With PET-OMat-S (machine-learned potential), we obtain for Mg6SiSn2 [Immm] a Debye characteristic temperature from elastic data of 354.0 K.
With SevenNet-0 (machine-learned potential), we obtain for NaLiSc2F8 [P2/m] (remark: doubtful: the cell and its end members may not have kept one structure) a ΔE$_{mix}$ vs. R-3m NaScF$_4$ and R-3m LiScF$_4$ of 1.131 meV atom⁻¹.
With LDA, we obtain for the (110) B2 NiAl surface [Pm-3m] (16.2 Å film) a density of states N(E) averaged over approximately E$_F$ ± 0.2 eV of 0.478 states/eV per atom.
Calculations on the (001) HfGa2-type TiAl$_2$ surface (18.1 Å film) with PBE yield an electronic density of states at the Fermi level N(E$_F$) of 0.386 states/eV per atom.
Calculations on ordered Si$_{0.875}$Ge$_{0.125}$ [P-43m] with GFN1-xTB (tight binding) yield an average volume per atom of 22.3 Å³ per atom.
Calculations on Pb2MoWO8 [I-4] with PBE (remark: doubtful: it includes the strain energy of another functional's geometry) yield a ΔE$_{mix}$ vs. I41/a PbWO$_4$ and I41/a PbMoO$_4$ of 0.133 meV atom⁻¹.
Calculations on Bi substituting for Sn in TaSn2Se6 [P-3m1] (1 in 8) with rev-vdW-DF2 yield a density of states N(E) averaged over approximately E$_F$ ± 0.4 eV of 0.321 states/eV per atom.
With r2SCAN, we obtain for a neutral missing Y atom in YB$_6$ [Pm-3m] (28-atom cell) a density of states N(E) averaged over approximately E$_F$ ± 0.4 eV of 0.057 states/eV per atom.
Calculations on a Mg substitutional on Al (site 2 of 5) in GaAl$_5$Sb$_6$ [Pm] (1 in 10) with WC (remark: doubtful: it includes the strain energy of another functional's geometry) yield a ΔE$_{sub}$ of 0.47 eV.
With PBEsol, we obtain for the (010) Ta$_2$O$_5$ surface [Pmmn] (6.5 Å film) an avg. NN distance r$_{NN}$ of 1.926 Å, a film thickness measured between the outermost atomic centers of 4.522 Å and a minimum nearest-neighbour distance of 1.879 Å.
Calculations on CoNb$_2$O$_6$ [C2/m] with PW91+U yield a largest on-site spin moment of 2.747 Bohr magnetons.
With PBEsol, we obtain for Sn2CdZnO4 [P4/mmm] an average volume per atom of 13.8 Å³ per atom.
With PET-OMat-S (machine-learned potential), we obtain for CuZnS$_2$ [P3m1] a frequency of the lowest Γ-point optical mode (negative values denote imaginary frequencies) of 66.74 cm⁻¹.
Calculations on Hf$_4$TeSe$_6$S [P3m1] with PBE+D3(BJ) yield a compression modulus of 34 GPa.
Calculations on TlAlSe$_2$ [I4/mcm] with PET-OMAD-S (machine-learned potential) yield a maximum zone-centre phonon frequency ω$_{max}$ of the modelled cell of 390.9 cm⁻¹.
With LDA, we obtain for Al4SbAs3 [P-43m] a compression modulus of 69 GPa.
Calculations on a neutral missing Cs atom (site 2 of 2) in Cs$_2$ZrBr$_3$I$_3$ [R3m] (36-atom cell) with PBEsol (remark: doubtful) yield a total magnetization of the cell of 0.339 Bohr magnetons and a largest on-site spin moment of 0.021 Bohr magnetons.
With PBE, we obtain for the (11-20) surface of SiC [P-6m2] (9.3 Å film) an avg. NN distance r$_{NN}$ of 1.707 Å, a film thickness measured between the outermost atomic centers of 8.045 Å and a minimum nearest-neighbour distance of 1.364 Å.
Calculations on a N substitutional on O in ordered Mg$_{0.5}$Zn$_{0.5}$O [R-3m] (1 in 14) with PBE yield an a-axis length of 3.049 Å, a c of 14.81 Å, an average distance from the dopant site to its 6 nearest neighbors of 2.137 Å and a relative variation of the volume per atom of 0.406 %.
Calculations on the (110) Li$_2$AuGa surface [F-43m] (4.4 Å film) with AM05 yield a density of states N(E) averaged over approximately E$_F$ ± 0.2 eV of 0.266 states/eV per atom.
With rev-vdW-DF2, we obtain for a neutral missing I atom in 2H-PbI$_2$ (under -3% of biaxial strain in the (0001) plane, 27-atom cell, Pb-rich) (remark: doubtful) an E$_f$ of 1.17 eV.
Calculations on an Ag substitutional on Zn (site 1 of 2) in Pb$_2$ZnO$_3$ [P4mm] (1 in 4) with PET-OMat-S (machine-learned potential) (remark: doubtful: it includes the strain energy of another functional's geometry) yield a ΔE$_{sub}$ of 2.18 eV.
With r2SCAN, we obtain for SiGe3C4 [P-43m] a compression modulus of 204 GPa.
With WC, we obtain for the (0001) InCu$_3$O$_2$ surface [R-3m] (9.8 Å film) an electron affinity (EA) of 4.59 eV.
Calculations on LiAg$_3$H$_4$F$_8$ [R-3m] with vdW-DF2 yield a ΔE$_{mix}$ vs. R-3m AgHF$_2$ and R-3m LiHF$_2$ of 16.28 meV atom⁻¹.
With r2SCAN, we obtain for the (112̄0) Nb₂WCN₂ surface [P3m1] (8.8 Å thin film) (remark: doubtful: it includes the strain energy of another functional's geometry) a surface energy per unit area of 3.33 J/m².
With HSE06@PBE, we obtain for the (110) surface of HfSiO4 [I41/amd] (9.4 Å film) a computed minimum direct energy gap of 6.203 eV.
Calculations on the (0001) ilmenite-type ZnSnO$_3$ surface [R-3] (14.3 Å film) with PBE yield an ionization potential of 6.87 eV.
Calculations on a Pd substitutional on Pt in damiaoite (PtIn$_2$) (1 in 8) with PBEsol yield a density of states N(E) averaged over approximately E$_F$ ± 0.4 eV of 0.410 states/eV per atom.
Calculations on a Ge substitutional on Sb (site 1 of 2) in SrEuMg$_4$Sb$_4$ [P2/m] (25% Ge) with PBEsol (remark: doubtful) yield a total magnetization of the cell of 6.666 Bohr magnetons and a largest on-site spin moment of 6.665 Bohr magnetons.
Calculations on the (010) TaNb$_3$AsP$_3$ surface [Cm] (5.0 Å film) with PBEsol yield a WF of 4.42 eV.
Calculations on TiBiRu$_2$O$_6$ [R3] with WC (remark: doubtful) yield a density of states N(E) averaged over approximately E$_F$ ± 0.4 eV of 0.459 states/eV per atom.